Computed values

| Crystal | Symmetry | Case | Method | Remark | Energy of substitution [eV] |
|---|---|---|---|---|---|
| hexagonal TaNbN2 (tantalum niobium nitride) | #187 | C incorporated on the N sublattice (C_N), on 1 of 24 sublattice sites | GGA-PBEsol | - | 1.17 |
| CuPt-ordered GaAlAs2 | #160 | In incorporated on the Al sublattice (In_Al), on 1 of 7 sublattice sites | PET-OMAD-S (machine-learned potential) | - | 0.55 |
| pyrite-type PdSe2 | - | Cu incorporated on the Pd sublattice (Cu_Pd), on 1 of 8 sublattice sites | SevenNet-l3i5 (machine-learned potential) | - | 0.41 |
| rhombohedral Mg2Pt3O8 (magnesium platinum oxide) | #166 | Bi incorporated on the Mg sublattice (Bi_Mg), on 1 of 4 sublattice sites | GGA-PBE | doubtful: it includes the strain energy of another functional's geometry | 4.20 |
| cubic CaMg3 intermetallic | #225 | Zn incorporated on the Mg sublattice (Zn_Mg) (next to 8 Mg), on 1 of 24 sublattice sites | PET-OMAD-S (machine-learned potential) | - | 0.25 |
| orthorhombic In2Al2N3P | #25 | Zn incorporated on the Al sublattice (Zn_Al) (next to 2 N), on 1 of 8 sublattice sites | optB88-vdW | doubtful: it includes the strain energy of another functional's geometry | 1.43 |
| rhombohedral Li2TaNbO6 (lithium tantalum niobium oxide) | #146 | Cd incorporated on the Li sublattice (Cd_Li) (site 1 of 2), on 1 of 8 sublattice sites | GGA-PBE | - | 3.90 |
| Y2CuGa8 | Cmmm | Al substituting for Ga (site 2 of 3), 1 in 24 | PET-OMAD-S (machine-learned potential) | - | 0.19 |
| rhombohedral ZnGePAs | #160 | Ga incorporated on the Zn sublattice (Ga_Zn), on 1 of 7 sublattice sites | PET-MAD-S 1.6 (machine-learned potential) | - | -0.27 |
| orthorhombic Mo5B2Si | #69 | Ge incorporated on the Si sublattice (Ge_Si), on 1 of 4 sublattice sites | GGA-PBEsol | - | 0.87 |
| tetragonal Au3Cu intermetallic | #123 | Fe incorporated on the Cu sublattice (Fe_Cu), on 1 of 8 sublattice sites | PET-OMat-S (machine-learned potential) | - | 0.65 |
| 211 MAX phase Zr2AlC | - | S incorporated on the C sublattice (S_C), on 1 of 8 sublattice sites | SevenNet-l3i5 (machine-learned potential) | - | -1.08 |